HSE03 predicts that Nb3Ru6Ti2Al (Immm) has a theoretical band gap of 0.00 eV.
HSE06 hybrid DFT predicts that TiRu4NiAl2 (R-3m) has a theoretical band gap of 0.00 eV.
DFT (PBEsol) gives Sr4Bi2Se (I4/mmm) (remark: doubtful: the gap is so narrow that the bands may be crossed or inverted) a theoretical band gap of 0.10 eV.
r2SCAN meta-GGA gives Al4SiO8 (C2/m) a theoretical band gap of 5.54 eV. Experimentally, Al4SiO8 (mullite, Pbam) has a band gap of 7.7 eV (single crystal, 2:1-mullite).
DFT (PBEsol) predicts that Nb2V3Fe (R-3m) (biaxially strained by -0.8% in the (0001) plane) has a theoretical band gap of 0.00 eV.
HSE06 hybrid DFT gives YPd2 (Fd-3m) a theoretical band gap of 0.00 eV.
r2SCAN meta-GGA gives Ga5NPAs3 (P1) (Cm-ordered, unlike-pair fraction 42%) a theoretical band gap of 0.25 eV.
DFT (PBEsol) gives Ta2FeCo2 (Immm) a theoretical band gap of 0.00 eV.
HSE06 hybrid DFT gives titanium dioxide (Cmc21) a theoretical band gap of 4.99 eV. Experimentally, TiO2 (phase not stated) has a band gap of 3.0 eV (bulk).
HSE06@PBE gives IrTe6Br3 (R-3c) (+0.75% uniaxial strain along [0001]) a theoretical band gap of 1.52 eV.
HSE06 hybrid DFT predicts that Sc2BiSb (P63/mmc) has a theoretical band gap of 0.00 eV.
DFT-LDA gives plutonium (Fddd) (biaxially strained by +1.2% in the (010) plane) a theoretical band gap of 0.00 eV. Experimentally, unstrained Pu (γ, orthorhombic, Fddd) has a band gap of 0 eV (metallic, no gap).
HSE06 hybrid DFT gives Sc4RuCo (I422) a theoretical band gap of 0.00 eV.
HSE06 hybrid DFT gives Sr2CoO3Cl (P4/nmm) (spin-restricted) a theoretical band gap of 2.62 eV.
HSEsol predicts that Li2BaSnSTeSe2 (Cm) has a theoretical band gap of 2.21 eV.
r2SCAN-L predicts that PtAg3 (Pm-3m) (sheared by +3.6% between the [001] and [110] axes) has a theoretical band gap of 0.00 eV.
HSE06+D3 predicts that C26H8Br2F14N2O4 (P-1) (at a pressure of 2 GPa) has a theoretical band gap of 2.48 eV.
RS-DDH gives chlorotrifluoromethane (Cmc21) a theoretical band gap of 11.91 eV.
PBEsol+DMFT predicts that Hf2CoAl3 (Cmmm) (at the lattice parameters of Ti2CoAl3) has a theoretical band gap of 0.00 eV.
PBEsol+SOC predicts that Sr6Pt2Au (P-31m) has a theoretical band gap of 0.00 eV.
evGW0@r2SCAN gives Rb2CdGeSe4 (I-4) a theoretical band gap of 3.20 eV.
rVV10 predicts that Hf3TaS2Te5Se (Pm) has a theoretical band gap of 0.00 eV.
PBE0 predicts that Al3In3Se2S4 (P1) has a theoretical band gap of 1.42 eV.
r2SCAN+D3(BJ) gives ZrNbSn2Se8 (Pm) (at the lattice parameters of ZrNbSn2S8) a theoretical band gap of 0.00 eV.
HSE06 hybrid DFT predicts that Ga4In3P5As2 (R3m) (biaxially strained by +1.5% in the (0001) plane) has a theoretical band gap of 0.94 eV.
HSE06 hybrid DFT gives NiCu4Ag2In2 (C2/m) a theoretical band gap of 0.00 eV.
HSE06+D3(BJ) predicts that selenium trioxide (P-421c) has a theoretical band gap of 4.36 eV.
DFT (PBEsol) gives H-type La2Si2O7 (P-1) (-1.5% uniaxial strain along [010]) a theoretical band gap of 4.88 eV.
DFT (PBEsol) gives Zr2AuAl3 (R-3m) a theoretical band gap of 0.00 eV.
B3LYP predicts that Sc2InGa2N5 (C2/m) has a theoretical band gap of 3.67 eV.
vdW-DF-cx gives Hf2ZrSn2Se10 (P-3m1) (biaxially strained by -1% in the (0001) plane) a theoretical band gap of 0.33 eV.
DFT-LDA predicts that BiIn5S2Te7 (Cm) has a theoretical band gap of 0.00 eV.